With PBEsol, we obtain for Pb5Si2C [Cmm2, orthorhombic] (remark: without LO-TO splitting) a highest phonon wavenumber at q = 0 (without LO–TO splitting) of 910 1/cm.

With r2SCAN+D3(BJ)-ATM, we obtain for Ba3SiSeS3O [R3m] (remark: doubtful) a harmonic mean of the directional hole effective masses of 0.974 m_0.

Calculations on YGeTe3 [P-31m, trigonal] (lattice parameters set to ScGeTe3 values) with r2SCAN+D3(BJ) (remark: without LO-TO splitting) yield a highest phonon wavenumber at q = 0 (without LO–TO splitting) of 298 1/cm.

With PBEsol, we obtain for TaNbGe (tantalum niobium germanide) [Fmmm, orthorhombic] a bulk resistivity at room temperature of 58.9 μΩ cm.

Calculations on AgCuGa intermetallic [P-6m2, hexagonal] with SevenNet-0 (machine-learned potential) yield a B_0 of 90 GPa.

With r2SCAN, we obtain for ScTiV2P2 (scandium titanium vanadium phosphide) [I4mm, tetragonal] (lattice parameters set to ScZrV2P2 values) a density of states N(E) averaged over approximately E_F ± 0.2 eV of 0.401 states/eV per atom.

Calculations on ordered Cd0.875Zn0.125S [P3m1, trigonal] (lattice parameters set to Cd7ZnSe8 values) with DD-RSH-CAM yield a calculated minimum vertical band gap of 2.328 eV.

Calculations on AuIn2AsTe2 [I-4m2] with PBEsol yield a cell volume per atom of 31.0 Å^3/atom.